{"formula": "Mg2HgZnSe4", "sg": "R3m", "xc": "PBEsol", "mean atomic volume [A^3/atom]": 25.8}
{"formula": "NbFe4Au", "sg": "F-43m, #216", "xc": "HISS", "mean atomic volume [A^3/atom]": 14.2}
{"formula": "InAlP2", "sg": "Pmmn, #59", "xc": "MACE-MPA-0 (machine-learned potential)", "mean atomic volume [A^3/atom]": 18.7}
{"formula": "Rh2CuGa", "sg": "Fm-3m, #225", "xc": "r2SCAN", "mean atomic volume [A^3/atom]": 13.1}
{"formula": "Ba2Y2Ag2S2TeSe3", "sg": "Cm, #8", "xc": "PBEsol", "mean atomic volume [A^3/atom]": 25.6}
{"formula": "TiTa2Ru", "sg": "Immm, #71", "xc": "HSE12s", "mean atomic volume [A^3/atom]": 16.2}
{"formula": "La3AsO6", "sg": "R-3, #148", "xc": "r2SCAN", "mean atomic volume [A^3/atom]": 16.7}
{"formula": "Al2TaC3", "sg": "P-3m1, #164", "case": "(10-10)-plane biaxial strain: +2%", "xc": "BEEF-vdW", "mean atomic volume [A^3/atom]": 10.6}
{"formula": "YZrAl4", "sg": "F-43m, #216", "xc": "r2SCAN", "mean atomic volume [A^3/atom]": 18.8}
{"formula": "InAu2ZnAl", "sg": "P3m1", "xc": "PBEsol", "mean atomic volume [A^3/atom]": 18.9}
{"formula": "MgSe", "sg": "P3m1, #156", "xc": "PBEsol", "mean atomic volume [A^3/atom]": 26.2}
{"formula": "In4GaP2Sb3", "sg": "R3m, #160", "xc": "BEEF-vdW", "mean atomic volume [A^3/atom]": 31.6}